Computed values

SSiTe [P2<sub>1</sub>/c, No. 14], Rh in an interstitial position; the study of a defect in HSE06 (with r²SCAN+rVV10's lattice and size correction); donor level below the CBM (HSE06): 1.91 eV; HSE06 acceptor ionisation energy of the defect, measured from the top of the valence band: 1.37 eV; deepest defect level from the nearest band edge (HSE06): 1.34 eV
monoclinic O<sub>2</sub>Zr, Zr-site As; the study of a defect in HSE06 (with r²SCAN's lattice and size correction); donor level below the CBM (HSE06): 2.92 eV; HSE06 acceptor ionisation energy of the defect, measured from the top of the valence band: 2.33 eV; deepest defect level from the nearest band edge (HSE06): 2.33 eV
Al<sub>3</sub>BaN<sub>20</sub>OSi<sub>9</sub>Sm<sub>5</sub> [P1, No. 1], Br in an interstitial position; the study of a defect in HSE06 (with r²SCAN's lattice and size correction) (remark: 4f levels left out); donor level below the CBM (HSE06): 2.89 eV; HSE06 acceptor ionisation energy of the defect, measured from the top of the valence band: 1.15 eV; deepest defect level from the nearest band edge (HSE06): 1.15 eV
PbSe [Cmcm, No. 63], Tl in an interstitial position; a hydrogen-like model (on r²SCAN+rVV10's band mass) (remark: a hydrogen-like estimate); donor level below the CBM (HSE06): 0.00 eV
SSeW [P-3m1, No. 164], Mg in an interstitial position; the study of a defect in HSE06 (with r²SCAN+rVV10's lattice and size correction); donor level below the CBM (HSE06): 0.10 eV; deepest defect level from the nearest band edge (HSE06): 0.29 eV
orthorhombic BiSbSe<sub>3</sub> [Pnma, No. 62], Bi-site As; the study of a defect in HSE06 (with r²SCAN+rVV10's lattice and size correction); donor level below the CBM (HSE06): 1.12 eV; deepest defect level from the nearest band edge (HSE06): 0.32 eV
Bi<sub>2</sub>O<sub>2</sub>S [Pnnm, No. 58], Bi-site Mg; the study of a defect in HSE06 (with r²SCAN's lattice and size correction); donor level below the CBM (HSE06): 0.59 eV; HSE06 acceptor ionisation energy of the defect, measured from the top of the valence band: 1.05 eV; deepest defect level from the nearest band edge (HSE06): 0.59 eV
O<sub>3</sub>PdSe [C2/m, No. 12], Co in an interstitial position; the study of a defect in HSE06 (with r²SCAN+rVV10's lattice and size correction); donor level below the CBM (HSE06): 0.70 eV; deepest defect level from the nearest band edge (HSE06): 0.92 eV
CdO<sub>4</sub>Rb<sub>6</sub> [P6<sub>3</sub>mc, No. 186], O-site N; the study of a defect in HSE06 (on r²SCAN+rVV10's structures); donor level below the CBM (HSE06): 1.93 eV; HSE06 acceptor ionisation energy of the defect, measured from the top of the valence band: 2.54 eV; deepest defect level from the nearest band edge (HSE06): 0.86 eV
ScSe<sub>5</sub>TlZr [Cmcm, No. 63], Tl on the Se site; a hydrogen-like model (on r²SCAN+rVV10's band mass) (remark: a hydrogen-like estimate); donor level below the CBM (HSE06): 0.03 eV; deepest defect level from the nearest band edge (HSE06): 0.03 eV
monazite-type AsNdO<sub>4</sub>, As-site Cr; the study of a defect in HSE06 (with r²SCAN's lattice and size correction) (remark: 4f levels left out); donor level below the CBM (HSE06): 3.79 eV; HSE06 acceptor ionisation energy of the defect, measured from the top of the valence band: 3.25 eV; deepest defect level from the nearest band edge (HSE06): 3.05 eV
Ga<sub>2</sub>Mg<sub>2</sub>S<sub>4</sub>Se [P-3m1, No. 164], Ga-site Nb; the study of a defect in HSE06 (on r²SCAN+rVV10's structures); donor level below the CBM (HSE06): 1.19 eV; deepest defect level from the nearest band edge (HSE06): 0.15 eV